crystal  symmetry  system  method  remark  result
Mo2S3Se  -  sheet, -0.75% uniaxial strain along a shortest lattice vector  DFT (r2SCAN)  doubtful  electron affinity χ 4.04 eV
yttrium scandium indium nitride Y2ScInN4  #139  -  SevenNet-l3i5 (machine-learned potential)  -  lowest optical phonon frequency at Γ (imaginary shown as negative) 134.3 cm⁻¹